Calculated properties

TlZnRhI6 in P312
functional: r2SCAN meta-GGA
remark: without LO-TO splitting
highest zone-center phonon frequency: 198 cm-1

AuAsS in Cm
functional: rVV10
lowest optical phonon at the zone centre (negative if imaginary): 64.39 cm⁻¹

KZnSH in R-3m
functional: PET-MAD-S 1.6 (machine-learned potential)
shear modulus (Hill average): 22.55 GPa
Young's modulus (Hill average): 55.99 GPa
elastic constant C11: 73.99 GPa
elastic constant C12: 27.38 GPa
elastic constant C13: 22.50 GPa
elastic constant C33: 44.18 GPa

SrCaNI in R-3m
functional: PET-OMAD-S+D3(BJ) (machine-learned potential)
formation energy: -1.48 eV/atom

D019 Zr3Al
functional: DFT (PBEsol)
remark: without LO-TO splitting
highest zone-center phonon frequency: 266 cm-1

Sc3CoAl3Si2 in P-62m
functional: MACE-MPA-0 (machine-learned potential)
elastic constant C44: 97.78 GPa
Poisson's ratio (Hill average): 0.223
longitudinal speed of sound in a polycrystal: 7.506 km/s
transverse speed of sound in a polycrystal: 4.482 km/s
elastic Debye temperature: 582.3 K

TiPtSSe3 in Pm, +0.75% biaxial strain in the (100) plane
functional: rVV10
lowest optical phonon at the zone centre (negative if imaginary): 84.41 cm⁻¹

K2CaIBr3 in Cm
functional: r2SCAN meta-GGA
lattice constant a: 13.84 Å
lattice constant b: 4.346 Å
lattice constant c: 9.359 Å
density: 3.271 g/cm³
mean distance to the nearest neighbour: 3.056 Å
β of the conventional cell: 119.0 °